Q: What does rev-vdW-DF2 give for the band of the skeletal bend at C bonded to three C and Ru (mixed with the symmetric Ru-C stretch of C bonded to three C and Ru; C-C stretch of CH3 bonded to C; the 2nd highest in wavenumber of 4 such; one mode per cell) at the reacting site after the step O-H* + Ru(EtCp)(dmpd) → O-Ru(dmpd)* + EtCpH (dmpd = 2,4-dimethylpentadienyl) on α-cristobalite SiO2(101) with 4.9 single silanols per nm² (1.6 nm² cell) (remark: not checked against measurements; the product may have lower forms)?
A: The per-cell infrared absorption intensity for light polarized normal to the surface is 0.1 km/mol.

Task: estimate the HSE06 on r2SCAN geometries result for a Ga atom (bonded to 4 O; 3.20 Å from the defect) at an O vacancy holding two H (charge +2; as one H on metal and a hydroxyl; the missing O was bonded to 2 Ga and 1 Zn; nearest metals Zn at 1.7 Å, Ga at 1.8 Å, Ga at 3.0 Å, Ga at 3.1 Å and Ga at 3.6 Å) in amorphous Ga-Zn oxide (Ga:Zn = 1:1) (remark: such values missed their lab check; a learned potential made the glass; includes a lasting rearrangement of the glass).
Answer: nuclear quadrupole coupling constant C_Q of ⁷¹Ga -9.7 MHz